Calculated properties

According to rev-vdW-DF2, the band of the Si-H stretch of SiH bonded to two Cl and Ge (one mode per cell) at the reacting site after the step SiH2Cl2(g) → SiHCl2* + H* (at the two atoms of one dimer (bare Si and bare Ge)) on clean 2×1-reconstructed Si(001) surface (cell area 2.4 nm²) (remark: not checked against measurements; the product may have lower forms) has an out-of-plane IR intensity per cell of 0.5 km/mol.